DFT results

Compound	Symmetry	Case	Method	Remark	Result	expt.
Ag3Zn	Pm-3m, cubic	-	DFT-HSE06	-	average DOS within approximately ±0.2 eV of the Fermi level 0.224 states/eV per atom; mean Fermi speed 15.08 10⁵ m/s	-
EuPt4Ag	F-43m	-	DFT-HSE06	not the ground state	DOS spin polarization near EF 16.89 %; largest local spin magnetic moment μ_spin 6.874 Bohr magnetons	-
SnGe2SiO8	Cmmm, orthorhombic	uniaxial [010] strain of +0.8%	DFT-r2SCAN	-	calculated minimum direct energy gap 2.587 eV	-
Nb4Ga3	I4/mmm, tetragonal	-	DFT-r2SCAN	-	E_form -0.2 eV per atom	-
ZnIn3AsSe4	P1, triclinic	P1 configuration, 39% heteroatomic pairs	PBEsol+D3(BJ)	doubtful: it includes the strain energy of another functional's geometry	energy measured from that of the P1 ordering with an unlike-pair fraction of 50% 10.87 meV atom⁻¹	-
TiIr2Ga	I4/mmm	-	HSE12s	-	volume 14 Å3/atom	-
Ru3GaC	Pm-3m	on the lattice of Co3GaC	DFT-r2SCAN	-	νH 0.320; vL (polycrystal) 9.253 km/s; transverse acoustic velocity vT in polycrystalline form 4.760 km/s; Debye temperature from elastic constants 734.4 K	-
Mg2In2O5	P63/mmc, hexagonal	-	DFT (LDA)	doubtful	orientationally averaged effective hole mass (harmonic average) 3.569 mₑ	-
C2H5F6N2As	P21/c	-	r²SCAN+D3(BJ)	-	E_form -1.2 eV per atom	-
Ti2CrIr2CuGa2	P-4m2, tetragonal	P-4m2 configuration, 33% heteroatomic pairs	MACE-MPA-0 (machine-learned potential)	-	energy measured from that of the P-4m2 ordering with an unlike-pair fraction of 100% 76.63 meV atom⁻¹	-
TaMnRu6	P4/mmm, tetragonal	-	MACE-MPA-0 (machine-learned potential)	-	volume 14 Å3/atom	-
CsScCdF6	P312	-	DFT (LDA)	-	E_form -3.5 eV per atom	-
chalcopyrite copper gallium telluride	I-42d, tetragonal	uniaxial [110] strain of +1%	DFT-HSE06	-	volume 28 Å3/atom	-
Sn2VReS8	Imm2	-	rVV10	-	E_form -0.4 eV per atom	-
MoCu3Co2	P-6m2, hexagonal	-	MACE-MPA-0 (machine-learned potential)	-	frequency of the lowest Γ-point optical mode (negative values denote imaginary frequencies) 52.12 cm⁻¹	-
Cr5Ir	P4/mmm	at 8 GPa	DFT-PBEsol	doubtful	largest local spin magnetic moment μ_spin 0.168 Bohr magnetons	-
PtCu3	Pmm2	-3% uniaxial strain along [010]	DFT-PBEsol	-	average DOS within approximately ±0.2 eV of the Fermi level 0.325 states/eV per atom; mean Fermi speed 6.203 10⁵ m/s; strain energy per atom 8.871 meV atom⁻¹; uniaxial stress (+ tensile, − compressive) -7.291 GPa	-
CdRhF6	R-3, rhombohedral	-	DFT-HSE06	doubtful: it includes the strain energy of another functional's geometry	E_form -1.9 eV per atom	-
MgCdHg2Se4	P-1, triclinic	(010)-plane biaxial strain: +2.4%	LC-ωPBE	-	calculated minimum direct energy gap 6.649 eV	-
VPt3	Pmmn, orthorhombic	-	DFT-PBEsol	-	bulk modulus 283 GPa	-
BeTl2SiTe4	Fmm2, orthorhombic	-	DFT-r2SCAN	-	calculated minimum direct energy gap 0.563 eV	-
Ba2Ag4CuGe3	P-4m2, tetragonal	-	DFT-r2SCAN	-	E_form -0.2 eV per atom	-
TaMoSi2C4	P3m1, trigonal	P3m1 configuration, 40% heteroatomic pairs	DFT-r2SCAN	-	average DOS within approximately ±0.4 eV of the Fermi level 0.412 states/eV per atom; energy measured from that of the P3m1 ordering with an unlike-pair fraction of 20% 103.0 meV atom⁻¹	-
Au5NiSb	P4/mmm, tetragonal	-	DFT-r2SCAN	-	volume 19 Å3/atom	-
In2Si2O7 (indium disilicate)	P21/m, monoclinic	uniaxial [100] strain of +1.5%	DFT-r2SCAN	-	unit-cell edge length a 5.023 Å; b-axis lattice constant 7.660 Å; lattice parameter c 7.202 Å; volumetric mass density 5.069 g/cc; mean NN distance 1.715 Å; shortest In–neighbor distance in the first coordination shell 2.130 Å	unstrained In2Si2O7 (C2/m): density 5112 kg/m³, or 5.112 g/cm³
C14H12N2S4	P-1, triclinic	-	r²SCAN+D4	-	E_form 0.0 eV per atom	-
In4SiO8	C2/m, monoclinic	under 8 GPa pressure	DFT-PBEsol	-	volume 12 Å3/atom	-
Zr5S4	I4/m, tetragonal	under 10 GPa pressure	DFT-r2SCAN	-	unit-cell edge length a 9.861 Å; lattice parameter c 3.477 Å; volumetric mass density 5.740 g/cc; mean NN distance 2.607 Å; shortest S–neighbor distance in the first coordination shell 2.595 Å; distance from sulfur to the furthest atom in its first coordination sphere 2.706 Å	-
TaPd2In	P4/mmm, tetragonal	-	DFT-PBEsol	-	average DOS within approximately ±0.2 eV of the Fermi level 0.760 states/eV per atom; mean Fermi speed 3.367 10⁵ m/s	-
Zr5Ni2Pt	P-4m2	-	DFT-r2SCAN	-	volume 18 Å3/atom	-
Sr3Hf2S7	I4/mmm	on the lattice of Ba3Hf2S7	r²SCANh	-	calculated minimum direct energy gap 2.006 eV	-
HfZr4CN4	R3m, rhombohedral	uniaxial [1-100] strain of +0.5%	DFT-r2SCAN	-	volume 12 Å3/atom	-